{"formula": "Hg3SeTe2", "sg": "No. 44", "case": "Te-site P, 1 in 10", "xc": "GAM", "computed energy gap between occupied and unoccupied states [eV]": 0.000}
{"formula": "InGa6As7", "sg": "No. 146", "case": "As-site Bi (site 2 of 3), 1 in 14", "xc": "DFT-LDA", "computed energy gap between occupied and unoccupied states [eV]": 0.000}
{"formula": "K3Ir2O6", "sg": "No. 148", "xc": "optB88-vdW", "computed energy gap between occupied and unoccupied states [eV]": 0.051}
{"formula": "HfPtSi", "sg": "No. 62", "xc": "N12-SX", "computed energy gap between occupied and unoccupied states [eV]": 0.000}
{"formula": "Cd2Hg5Te7", "sg": "No. 119", "case": "neutral Hg antisite on the Te site (site 2 of 4), 28-atom cell", "xc": "TASK", "computed energy gap between occupied and unoccupied states [eV]": 0.000}
{"formula": "Tl2PdFBr3", "sg": "No. 38", "case": "Br-site S (site 1 of 2), 1 in 12", "xc": "r2SCAN+rVV10", "computed energy gap between occupied and unoccupied states [eV]": 0.000}
{"formula": "Sn2Ge9Si", "sg": "No. 156", "case": "Ge-site Ga (site 7 of 9), 1 in 36", "xc": "OFR2", "computed energy gap between occupied and unoccupied states [eV]": 0.000}
{"formula": "In2Ga2PSb3", "sg": "Amm2", "case": "neutral Sb-on-P antisite, 32-atom cell", "xc": "rev-vdW-DF2", "computed energy gap between occupied and unoccupied states [eV]": 0.000}
{"formula": "In6NPAs4", "sg": "No. 6", "case": "neutral interstitial Cu, 24-atom cell", "xc": "DFT (PBEsol)", "computed energy gap between occupied and unoccupied states [eV]": 0.000}
{"formula": "Ga6As5Sb", "sg": "No. 25", "case": "As-site Si (site 2 of 3), 1 in 20", "xc": "PBEsol+D3(BJ)", "computed energy gap between occupied and unoccupied states [eV]": 0.000}
{"formula": "Al3P2As", "sg": "P3m1", "case": "Ge substituting for As, 1 in 4", "xc": "HSE06 hybrid DFT", "computed energy gap between occupied and unoccupied states [eV]": 0.000}
{"formula": "Ge", "sg": "No. 96", "case": "substitutional Te dopant (site 2 of 2), 4.17% Te", "xc": "DFT-LDA", "computed energy gap between occupied and unoccupied states [eV]": 0.000}
{"formula": "Li2Sb", "sg": "No. 190", "case": "Sb-site Ga (11-fold site), 1 in 12", "xc": "DFT-LDA", "remark": "doubtful: the moment doesn't fit the electron count, so bands are partly filled on this k-mesh", "computed energy gap between occupied and unoccupied states [eV]": 0.000}
{"formula": "Si5C3", "sg": "I-42m", "case": "neutral Si interstitial, 32-atom cell", "xc": "DFT-LDA", "computed energy gap between occupied and unoccupied states [eV]": 0.000}
{"formula": "Cd2OS", "sg": "No. 156", "case": "O-site N, 25% N", "xc": "DFT-LDA", "computed energy gap between occupied and unoccupied states [eV]": 0.000}
{"formula": "CsKMgPb", "sg": "Pm", "case": "Ga substituting for Pb, 1 in 12", "xc": "r2SCAN meta-GGA", "computed energy gap between occupied and unoccupied states [eV]": 0.000}